- ZrAuCuIn (space group F-43m), on the lattice of ZrIrCuIn: r2SCAN meta-GGA resistivity at 300 K 25 μΩ cm
- Mo2VSi6 (space group C222), on the lattice of Ti2VSi6: GGA-PBEsol resistivity at 300 K 36 μΩ cm
- Zr3NiAgCuAl3 (space group No. 174): r2SCAN meta-GGA (remark: doubtful) resistivity at 300 K 98 μΩ cm
- intermetallic WSn2 (space group No. 140): GGA-PBEsol resistivity at 300 K 20 μΩ cm
- Ta3Zr3CN2 (space group P3m1): GGA-PBEsol resistivity at 300 K 89 μΩ cm
- intermetallic RuPt2AgAl2 (space group No. 115): r2SCAN meta-GGA resistivity at 300 K 27 μΩ cm
- intermetallic Mg2CuAu4 (space group No. 139): GGA-PBEsol resistivity at 300 K 7 μΩ cm
- BaGa3Al4 (space group P4/mmm): r2SCAN meta-GGA resistivity at 300 K 18 μΩ cm